First-principles data

bixbyite indium(III) oxide, Te at the O position, charge +1, spin 1/2, about C1 symmetry, nucleus: In with 6 O at 2.12 to 2.25 Å, 4.24 Å from the atom with the most spin
functional: DFT-HSE06
remark: this charge is never the stable one
¹¹⁵In nuclear quadrupole coupling constant: 153 MHz
electric field gradient asymmetry parameter: 0.64
Voronoi atomic spin population ρ: 0.007 electrons
s-orbital spin population in the atom's PAW sphere: 0.003 electrons
spin-up minus spin-down p occupation in the atom's PAW sphere: 0.003 electrons
d-orbital spin population in the atom's PAW sphere: 0.003 electrons